{"formula": "orthorhombic CoCuGe2", "sg": "Pmn2_1", "case": "biaxial ε∥ = +0.5%, (100) plane", "xc": "SevenNet-0 (machine-learned potential)", "energy difference ΔE with respect to the unstrained lattice [meV atom⁻¹]": 0.101, "⟨σ∥⟩ (tension positive) [GPa]": 0.232}
{"formula": "4H-SiC", "sg": "P63mc", "xc": "optB86b-vdW", "remark": "doubtful: it includes the strain energy of another functional's geometry", "heat of formation [eV/atom]": -0.29, "expt.": "formation enthalpy -66.6 kJ/mol (4H)"}
{"formula": "trigonal ordered Sn0.25Si0.25Ge0.5", "sg": "P3m1", "case": "uniaxially strained by +3.6% along [1-100]", "xc": "PET-MAD-S 1.6 (machine-learned potential)", "V/N [Å³ per atom]": 25.6}
{"formula": "ferruccite (sodium borofluoride)", "sg": "Cmcm", "case": "+2% biaxial (001) strain at constant perpendicular cell length", "xc": "HSE06@PBE", "calculated Eg (direct) [eV]": 10.13}
{"formula": "trigonal ordered CdSe0.5Te0.5", "sg": "P3m1", "case": "+3% biaxial (0001) strain at constant perpendicular cell length", "xc": "DFT (PBE)", "lowest Γ-point phonon frequency excluding acoustic modes (imaginary reported as negative) [cm^-1]": 30.43}
{"formula": "rhombohedral SnAl4", "sg": "R-3m", "xc": "DFT (PBE)", "V/N [Å³ per atom]": 19.3}
{"formula": "TiIrCo2Si4", "sg": "Pm", "case": "at 8 GPa", "xc": "SCAN", "electronic density of states near the Fermi level (within about 0.2 eV) [states/eV per atom]": 0.625}
{"formula": "hexagonal VNbSe4", "sg": "P-6m2", "case": "biaxial ε∥ = +1.6%, (0001) plane", "xc": "PBE+D3(BJ)", "V/N [Å³ per atom]": 20.7}